Calculated properties

Compound	Symmetry	Method	Calculated excess of the least direct gap over the band gap by DD-RSH-CAM [eV]
rhombohedral AlGaAs2	R3m	DD-RSH-CAM with spin-orbit coupling	0.02